HfZrO4 in Pc, O vacancy; r2SCAN, against HSE06's band edges; thermal ionisation energy of the V_O donor to the conduction band: 1.85 eV; acceptor transition level relative to the valence band maximum: 4.96 eV; ionization energy of the deepest defect level, measured from the nearer band edge: 2.04 eV
LaNbO4 in I41/a, O vacancy; r2SCAN, against HSE06's band edges; thermal ionisation energy of the V_O donor to the conduction band: 1.76 eV; acceptor transition level relative to the valence band maximum: 4.96 eV; ionization energy of the deepest defect level, measured from the nearer band edge: 2.55 eV
AlPrO3 in I4/mcm, #140, vacant oxygen site; r2SCAN, against HSE06's band edges (remark: 4f levels left out); thermal ionisation energy of the V_O donor to the conduction band: 0.71 eV; ionization energy of the deepest defect level, measured from the nearer band edge: 1.14 eV